Computed values

1. a shorted capacitor of polar (Pca21) Hf0.5Zr0.5O2 (001) between W(110) electrodes, 8 cation planes thick, ordered alloy, bcc W strained to fit the film, abrupt single-domain model, polarization counted from cubic fluorite, with Y in place of all the outermost cations and 1/2 O removed for each outermost cation at its top interface, at the bottom electrode: LDA on r2SCAN+rVV10 geometries (remark: the same calculation in r2SCAN+rVV10 missed its lab check; includes any change in the interface's bonding) Φn(P away from electrode) − Φn(P toward electrode) -0.47 eV